| Formula | Space group | System | Functional | Result |
|---|---|---|---|---|
| UHg2 | P6/mmm | (10-10) slab, film 13.2 angstroms in thickness | LDA | density of electronic states g(E) within roughly 0.2 eV on either side of the Fermi level 2.118 states/eV per atom; near-E_F spin polarization 54.51 %; largest local magnetic moment (spin contribution) 2.520 μ_B |
| Pd2AgCuIn | R3m | (11-20) slab, film 4.3 angstroms in thickness | r²SCAN | density of electronic states g(E) within roughly 0.2 eV on either side of the Fermi level 0.616 states/eV per atom |
| Y6Rh5Pd | Cmmm | (010) slab, film 14.4 angstroms in thickness | HSE06 | density of electronic states g(E) within roughly 0.2 eV on either side of the Fermi level 0.458 states/eV per atom |
| CrPt5 | Cmmm | (010) surface, 5.8 Å film | PBEsol | density of electronic states g(E) within roughly 0.2 eV on either side of the Fermi level 1.265 states/eV per atom; near-E_F spin polarization 34.26 %; largest local magnetic moment (spin contribution) 2.477 μ_B |